Simulation summary

Q: What does PBEsol give for a (110)-oriented monoclinic SrSnS2 surface [P21/m] (8.8 Å thick)?
A: The mean nearest-neighbour distance is 2.757 Å, the z_max − z_min of the slab's atomic positions is 5.875 Å and the minimum atomic pair distance r_min is 2.548 Å.

Task: estimate the PBEsol result for Mn_Cr in monoclinic CrWN2 [Cm] (sublattice concentration 1/8).
Answer: energy of substitution 0.2 eV

Q: What does HSE03 give for a (11-20)-oriented rhombohedral HfTaVC2 surface [R3m] (7.8 Å thick)?
A: The calculated Eg is 0.0 eV.

Q: What does HSE06 give for H_i^{0} in monoclinic ZrCo3Si2 [C2/m] (36-atom supercell, referenced to the pure elements) (remark: doubtful: it includes the strain energy of another functional's geometry)?
A: The E_f is -0.3 eV.

Q: What does r2SCAN give for SrMg6In6 [C2/m]?
A: The lattice constant a is 12.17 Å, the unit-cell parameter b is 9.849 Å and the lattice parameter c is 6.163 Å.

Q: What does MACE-MPA-0 (machine-learned potential) give for orthorhombic TiHf2NbO8 [Cmmm]?
A: The bulk modulus is 197 GPa.

Q: What does HSE06 give for a (110)-oriented orthorhombic Mo3GeSi5 surface [Imm2] (12.2 Å thick) (remark: doubtful: it includes the strain energy of another functional's geometry)?
A: The γ_surf is 2.7 J/m2.

Task: estimate the r2SCAN+D3(BJ)-ATM result for a neutral Sn-on-Se antisite (site 1 of 4) in SnPtSe4 [P-3m1] (48-atom cell, from the pure elements) (remark: doubtful: it includes the strain energy of another functional's geometry).
Answer: E_f 0.5 eV

Task: estimate the r2SCAN result for V_Y^{0} (14-fold site) in monoclinic Y4C2Te [P21/m] (28-atom host supercell).
Answer: N(E) within ~0.4 eV of EF 0.421 states/eV per atom

Task: estimate the LDA result for an isolated sheet of 1T-PtSe2 (4 ML).
Answer: N(E) within ~0.2 eV of EF 0.264 states/eV per atom

Q: What does LDA give for Sb substituting for W (next to 4 S and 2 Se) in a sheet of WSSe (25% Sb) (remark: doubtful)?
A: The electron work function is 5.4 eV.

Task: estimate the HSE06 result for a (110)-oriented tetragonal NaTaN2 surface [I-42d] (3.8 Å thick).
Answer: γ_surf 1.9 J/m2

Task: estimate the r2SCAN result for La_Hf in cubic Hf3N4 [I-43d] (sublattice concentration 1/12).
Answer: lattice constant a 6.805 Å, average nearest-neighbor distance at the 8-coordinate dopant site 2.491 Å and relative change in volume per atom 4.476 %

Q: What does LDA give for L12 Pt3In [Pm-3m]?
A: The N(E) within ~0.4 eV of EF is 0.711 states/eV per atom.

Q: What does PBEsol give for monoclinic Sr4RhAg2 [C2/m]?
A: The N(E) within ~0.2 eV of EF is 0.614 states/eV per atom, the G_VRH is 12.04 GPa, the modulus of elasticity (Hill average) is 31.63 GPa, the Voigt-Reuss-Hill Poisson ratio ν_VRH is 0.313, the longitudinal wave velocity of the polycrystalline aggregate is 2.989 km/s and the vt (polycrystal) is 1.560 km/s.

Task: estimate the PBEsol result for tetragonal Y2Ni2O5 [P42/m] (remark: doubtful: two programs disagree under PBEsol).
Answer: direction-averaged hole mass mh (harmonic mean) 7.186 m_0

Task: estimate the PBEsol result for Mo_Ir in trigonal IrGe4 [P3121] (sublattice concentration 1/6).
Answer: energy of substitution 2.0 eV

Q: What does r2SCAN give for P substituting for S (site 1 of 3) in Cd2Zn4S3Se3 [P3m1] (1 in 12)?
A: The energy of substitution is 2.1 eV.

Q: What does HSE06 give for rhombohedral Nb3N2 [R-3c]?
A: The N(E) within ~0.4 eV of EF is 0.357 states/eV per atom.

Task: estimate the PBEsol result for a (0001)-oriented rhombohedral Ta2W3Mo2 surface [R-3m] (12.9 Å thick).
Answer: N(E) within ~0.2 eV of EF 0.836 states/eV per atom

Q: What does PBEsol give for the (100) surface of CsVS3 [P-1] (10.3 Å film)?
A: The γ_surf is 0.2 J/m2.

Task: estimate the HSE06 result for Ag_Cd (site 2 of 4) in trigonal ordered Cd0.5Zn0.5S0.375Se0.625 [P3m1] (doped with 8.33% silver) (remark: doubtful: the run may have ended in a false, metastable or unconverged electronic or spin state).
Answer: calculated highest occupied to lowest unoccupied eigenvalue gap 0.000 eV

Task: estimate the PBEsol result for Ce_La in tetragonal SrLaRh5As2 [P4/mmm] (sublattice concentration 1/4).
Answer: N(E) within ~0.4 eV of EF 0.498 states/eV per atom

Q: What does HLE17 give for W_Mo in tetragonal MgMo2Si2 [P4/mbm] (sublattice concentration 1/12)?
A: The N(E) within ~0.4 eV of EF is 0.229 states/eV per atom.